| Formula | Space group | Functional | Electron effective mass [m_e] |
|---|---|---|---|
| Sn₃CdZnO₈ | Cm | WC | 0.20 |
| Ca₂SrSb₂ | P3̄m1 | DFT-r2SCAN | 0.60 |
| BAl₂P₂As | P3m1 | DFT-r2SCAN | 0.20 |
| MgBa₂Te₂Cl₂ | I4/mmm | BLYP | 0.35 |
| CaBaBO₃F | P6̄ | DFT-r2SCAN | 0.53 |
| LiScO₂ | R3̄m | DFT-r2SCAN | 0.60 |
| MoInO₄F | C2/m | DFT-r2SCAN | 2.60 |
| VIrGe | F-43m | DFT-r2SCAN | 0.42 |